CsSb<sub>4</sub>O<sub>6</sub>Br (space group P6/mmm) was studied in r²SCAN+rVV10 shifted to the HSE06 gap, where its refractive index in the long-wavelength limit equals 1.97, its ε<sub>∞</sub> equals 3.87, its 589 nm refractive index equals 2.04, its long-wavelength birefringence equals 0.141, its double refraction for 589 nm light equals 0.168 and its Abbe number (ν<sub>d</sub>) equals 19.
Within r²SCAN+rVV10, NaCl-type CeTe is found to have a spontaneous magnetization of 0.23 T and a DOS spin polarization at E<sub>F</sub> of 48 %.